Calculated properties

Fe9Co7 [Pm-3m], (110) surface, slab: large by learned potential, on a structure that it relaxed and DFT didn't => machine-learning force field (MLFF) adsorption energy ΔE_ads of N at a geometry relaxed only with the MLFF -0.67 eV, machine-learning force field (MLFF) adsorption energy ΔE_ads of O at a geometry relaxed only with the MLFF -0.72 eV, E_ads(N) − E_ads(O) from an MLIP (MLIP-relaxed structure, no DFT relaxation) 0.058 eV